Computed values

We ran HSE06 on trigonal ordered Si₀.₅Ge₀.₅ [P3̄m1] (+3% isotropic strain within the (0001) plane) (remark: doubtful: the step to a band edge, which was taken from another method's bands, may not hold here) and found that its theoretical E_g (direct) is 0.364 eV.